Simulation summary

Within r2SCAN + spin-orbit coupling, tetragonal Ag2MnGaS4 (#82) is found to have an orbital magnetic moment of manganese with spins along c of -0.002 μB, a Mn orbital magnetic moment (spin quantization axis along [110]) of -0.003 μB and a S orbital magnetic moment (spin quantization axis along [110]) of -0.003 μB.

Sc vacancy in Sr2ScSbO6 (P21/c) was studied in HSE06, where its trap level Et − Ev (3+/+) equals 0.87 eV, its trap level Et − Ev (+/0) equals 1.28 eV and its trap depth Ec − Et (+/0) equals 4.43 eV.